Computed values

gas-phase proton-transfer ligand exchange between CrO$_{2}$Cl$_{2}$ and (CH$_{3}$)$_{3}$CNH$_{2}$ forming CrO$_{2}$((CH$_{3}$)$_{3}$CNH)Cl + HCl by r2SCAN-D4//ωB97X-D3(BJ) (remark: the same calculation in ωB97M-V missed its lab check on transition metals' reaction enthalpies) => ΔH$_{rxn}$ at 298 K -9.3 kJ/mol
the gas-phase silylation SiF4 + SiH2Cl2 → SiHCl2SiF3 + HF by PW6B95-D3(BJ)//ωB97X-D3(BJ) (remark: not checked against measurements) => ΔH$_{rxn}$ at 298 K 162.6 kJ/mol
protonolysis reaction TiHI$_{3}$(g) + H$_{2}$(g) → TiH$_{2}$I$_{2}$(g) + HI(g) by CCSD(T)//ωB97X-D3(BJ) (remark: the same calculation in ωB97M-V missed its lab check on transition metals' reaction enthalpies) => ΔH$_{rxn}$ at 298 K 191.0 kJ/mol
vapor-phase oxidative addition (OA) step RuCl₂(CO)₂ + N₂H₄ → Ru(NH₂)₂Cl₂(CO)₂ by CCSD(T)//ωB97X-D3(BJ) (remark: the same calculation in ωB97M-V missed its lab check on transition metals' reaction enthalpies) => ΔH$_{rxn}$ at 298 K -110.8 kJ/mol
gas-phase reaction between SiH(CH$_{3}$)$_{3}$ and GeH$_{2}$ yielding the insertion product CH$_{3}$Si(CH$_{3}$)$_{2}$GeH$_{3}$ by r2SCAN-D4//ωB97X-D3(BJ) => ΔH$_{rxn}$ at 298 K -191.8 kJ/mol
gas-phase ligand-exchange reaction WH$_{2}$Cl$_{3}$ + SiH$_{4}$ → WH$_{3}$Cl$_{2}$ + SiH$_{3}$Cl by PBE0-D3(BJ)//ωB97X-D3(BJ) (remark: not checked against measurements; a structure keeps a stray imaginary mode; strong spin-orbit coupling is left out) => ΔH$_{rxn}$ at 298 K 20.8 kJ/mol
the gas-phase silylation CoCl2 + SiHCl3 → Co(SiCl3)Cl + HCl by CCSD(T)//ωB97X-D3(BJ) (remark: not checked against measurements; a ground state's spin is unsure) => ΔH$_{rxn}$ at 298 K 136.7 kJ/mol
the gas-phase abstraction SiCl(CH3)3 + O → SiCl(CH2)(CH3)2 + OH by ωB97M-V//ωB97X-D3(BJ) => ΔH$_{rxn}$ at 298 K -3.4 kJ/mol, reaction free energy ΔG at 100 °C and 1 bar -18.4 kJ/mol, reaction free energy ΔG at 200 °C and 1 bar -22.5 kJ/mol, reaction free energy ΔG at 300 °C and 1 bar -26.6 kJ/mol, reaction free energy ΔG at 400 °C and 1 bar -30.7 kJ/mol
gas-phase silylation reaction SnCl$_{2}$ + SiH$_{2}$Cl$_{2}$ → Sn(SiHCl$_{2}$)Cl + HCl by PBE0-D3(BJ)//ωB97X-D3(BJ) (remark: not checked against measurements) => ΔH$_{rxn}$ at 298 K 119.7 kJ/mol
gas-phase ligand-exchange reaction GaH$_{2}$(CH$_{3}$) + AlH$_{3}$ → GaH$_{3}$ + AlH$_{2}$(CH$_{3}$) by PW6B95-D3(BJ)//ωB97X-D3(BJ) (remark: not checked against measurements) => ΔH$_{rxn}$ at 298 K -11.5 kJ/mol
the gas-phase protolysis SiHCl2NH2 + NH3 → SiCl2(NH2)2 + H2 by ωB97M-V//ωB97X-D3(BJ) => ΔH$_{rxn}$ at 298 K -69.3 kJ/mol, reaction free energy ΔG at 100 °C and 1 bar -53.6 kJ/mol, reaction free energy ΔG at 200 °C and 1 bar -50.2 kJ/mol, reaction free energy ΔG at 300 °C and 1 bar -47.1 kJ/mol, reaction free energy ΔG at 400 °C and 1 bar -44.4 kJ/mol
gas-phase ligand-exchange reaction CoCl$_{2}$ + Si$_{2}$H$_{6}$ → CoHCl + SiH$_{3}$SiH$_{2}$Cl by PBE0-D3(BJ)//ωB97X-D3(BJ) (remark: not checked against measurements) => ΔH$_{rxn}$ at 298 K 68.2 kJ/mol